Simulation summary

- InGaZnO4 (amorphous, quench rate = 270 K/ps), O atom (bonded to 1 In and 2 Ga; to 2 In and 2 Ga without the defect; 2.45 Å from the defect) at interstitial H (charge -1; as a hydroxyl; nearest metals Zn at 2.4 Å, Ga at 2.4 Å, Ga at 2.8 Å, Ga at 3.4 Å and Ga at 3.6 Å): DFT (r2SCAN) (remark: not checked against measurements; a learned potential made the glass; metals trap two of the electrons, and in HSE06 such forms are almost never as stable as charge +1; includes a lasting rearrangement of the glass; without the cell's charged background, about 0.2 eV higher per unit of positive charge; with the core hole its sign may differ) initial-state contribution to the O 1s binding energy shift from the average over O atoms in the defect-free film -0.76 eV, initial-state O 1s core-level binding energy shift relative to the same atom in the defect-free structure -0.61 eV